Simulation summary

Calculations on the (100) surface of Ga5As3Sb2 in I-4m2 (8.3 Å film) with HISS yield a calculated minimum direct energy gap of 1.436 eV. Experimentally, GaAs0.6Sb0.4 (alloy, F-43m) has a band gap of 0.95 eV (298 K, E0 transition; flash-evaporated films and bulk samples, optical measurement).
With OFR2, we obtain for Ta4Mo in I4/m an average DOS within approximately ±0.2 eV of the Fermi level of 1.045 states/eV per atom.
With BLYP, we obtain for the (110) surface of Sr$_4$PbS$_5$ in I4/m, #87 (13.3 Å film) (remark: doubtful: it includes the strain energy of another functional's geometry) a surface energy γ of 0.6 J m-2.
With MACE-MPA-0 (machine-learned potential), we obtain for a neutral Ni-on-Ga antisite (site 2 of 2) in Ir4NiCuGa2 in P4/mmm (32-atom cell, from the pure elements) a formation enthalpy of 1.5 eV.
With hybrid DFT (HSE06), we obtain for the point defect Cr$_{Ga}$ in chalcopyrite CuGaTe$_2$ (1 in 10) (remark: doubtful: the k-mesh, or the interpolation on it, may be too coarse) a calculated largest spacing between adjacent energy levels near the Fermi level of 0.687 eV. Measurements on undoped CuGaTe2 (chalcopyrite, I-42d) find a band gap of 1.23 eV.
Calculations on Mg$_2$Hg$_2$ZnCd$_3$S$_8$ in Pm, #6 with hybrid DFT (HSE06) yield a density of 4.761 g/cm^3, a mean distance to the closest neighbouring atom of 2.468 angstrom, a lattice parameter a of 7.101 angstrom, a cell parameter along the b axis of 4.088 angstrom, a cell length c of 13.53 angstrom and an interaxial angle β in the conventional cell of 100.1 degrees.
With HSEsol, we obtain for the (110) surface of CaYPt$_2$ in Fm-3m, #225 (9.7 Å film) (remark: doubtful) an average DOS within approximately ±0.2 eV of the Fermi level of 0.362 states/eV per atom.
With DFT (r2SCAN), we obtain for the neutral point defect V$_{Ti}$ (site 2 of 2) in Ti$_3$TaNb$_2$Ru$_6$ in P-3m1, #164 (36-atom cell) a mean radial displacement of the defect's first coordination shell (positive outward) of 0.007 angstrom and a largest displacement of a host atom of 0.069 angstrom.
With HSE12s+SOC, we obtain for the (11-20) surface of Bi$_2$AsS in R-3m, #166 (6.0 Å film) (remark: doubtful: it includes the strain energy of another functional's geometry) a surface energy γ of 0.4 J m-2.
Calculations on the (10-10) surface of Sc$_3$CuZn$_3$Si$_2$ in P-62m, #189 (16.6 Å film) with DFT (r2SCAN) yield an average DOS within approximately ±0.2 eV of the Fermi level of 0.393 states/eV per atom.
With DFT (LDA), we obtain for the neutral point defect N$_{i}$ in RuGa$_2$Al$_6$ in P31m, #157 (27-atom cell) an average DOS within approximately ±0.4 eV of the Fermi level of 0.308 states/eV per atom.
Calculations on the (010) surface of Sr2ScNbO6 in P21/c (5.7 Å film) with optPBE-vdW (remark: doubtful: it includes the strain energy of another functional's geometry) yield a surface energy γ of 1.2 J m-2.
Calculations on the point defect Co$_{Pd}$ in PtPd$_3$In$_4$ in R3, #146 (1 in 12) with DFT (PBEsol) yield a spin polarization ratio near the Fermi energy of -16.06 %, a total spin moment m$_s$ of the cell of 1.159 Bohr magnetons and a largest local spin magnetic moment μ$_{spin}$ of 0.988 Bohr magnetons.
With PBEsol+DMFT, we obtain for the (110) surface of MgTaRh$_2$ in P4/mmm, #123 (4.3 Å film) a maximum long-time d-shell magnetic moment in the paramagnetic phase of 0.069 Bohr magnetons, a highest instantaneous on-site magnetic moment of the d electrons of 1.169 Bohr magnetons and a mass enhancement m*/m of 1.052.
Calculations on a neutral Cu vacancy (8-fold site) in TaCu3 in P4/mmm (32-atom cell) with rMS-RPBEl yield an average DOS within approximately ±0.4 eV of the Fermi level of 0.604 states/eV per atom.
Calculations on InGa$_6$P$_2$As$_5$ in Imm2, #44 with hybrid DFT (HSE06) yield a calculated largest spacing between adjacent energy levels near the Fermi level of 1.373 eV and a calculated energy gap between occupied and unoccupied states of 1.373 eV.